Calculated properties

- C24H26Br2Si2 (P-1): r2SCAN+rVV10 mean Bader basin volume V_Bader of Si 4.4 Å^3, mean Bader basin volume V_Bader of C 12.6 Å^3, mean Bader basin volume V_Bader of H 7.2 Å^3, mean Bader basin volume V_Bader of Br 36.3 Å^3
- SrMn3P2 (C2/m): r2SCAN (remark: metallic, and in good metals electrons carry most of the heat) ratio of bulk modulus to shear modulus 1.46, speed of longitudinal sound waves 4.30 km s⁻¹, sound velocity v_T (shear mode) 2.57 km s⁻¹, mean sound speed 2.85 km s⁻¹, Debye temperature θ_D 321 K, glass limit of κ_lat 0.75 W/(m·K)